DFT results

With PBE+D3(BJ), we obtain for In4TeSeS2 [P3m1] (P3m1 order with 0% unlike pairs) a relative energy vs. the P3m1 ordering with 12% heteroatomic pairs of -0.848 meV atom⁻¹.
With PET-OMat-S (machine-learned potential), we obtain for Mo1 N2 W1 [P6₃/mmc] a relative energy vs. the P3m1 ordering with 12% heteroatomic pairs of -45.21 meV atom⁻¹.